Computed values

FeCuLi₂O₄ in P2/m, #10 by HSE06 -> maximum magnitude of the atomic-sphere moment μ(Fe) 4.03 μ_B, maximum magnitude of the atomic-sphere moment μ(Cu) 1.06 μ_B, maximum magnitude of the atomic-sphere moment μ(O) 0.41 μ_B
TiICl₂ in Amm2, #38 by r2SCAN+U+rVV10 -> Ti spin moment magnitude (with SOC) 0.76 μ_B
(NH₄)₂Mn₃(P₂O₇)₂·2H₂O in P2₁/c, #14 by r2SCAN+U+rVV10 -> band-gap shift per unit pressure 14.8 meV/GPa, theoretical hydrostatic deformation potential of the gap (dE_g/dlnV) -0.83 eV, theoretical logarithmic volume derivative of the minimum direct bandgap -0.83 eV, logarithmic volume derivative of the magnetic moment 0.02, bulk modulus (K) 56.0 GPa
Au₂PdMg₂ in C2/m, #12 by r2SCAN -> average partial charge on magnesium by Bader partitioning 1.61 e, average partial charge on palladium by Bader partitioning -0.91 e, average partial charge on gold by Bader partitioning -1.15 e
Ra₃SeO₆ in R3̄, #148 by r2SCAN -> electron density-of-states effective mass 0.38 m_e, conduction band effective density of states N_c at 300 K 5.8e+18 per cm³, energy offset of the second conduction band from the first 1.76 eV, m_h* 7.7 m_e, m_dh* 26 m_e, effective DOS N_v (T = 300 K) 3.3e+21 per cm³
ZnCaOSe in P6₃mc, #186 by r2SCAN -> conduction-band effective mass parallel to the ab plane 0.22 m_e, electron effective mass along c 0.29 m_e
Hf3Fe2Au in P4/mmm by r2SCAN -> Fe spin moment magnitude (with SOC) 1.60 μ_B
PtPrSi in I4₁md, #109 by r2SCAN -> unscreened Drude ħω_p 3.47 eV, minimum Drude plasma frequency over polarization directions 3.33 eV, first (lowest) plasmon energy 14.37 eV, localized surface plasmon resonance quality factor −ε_1/ε_2 at 633 nm 0.32, solar absorptance at zero transmittance 45 %, visible transmittance T_vis at a film thickness of 10 nm 43 %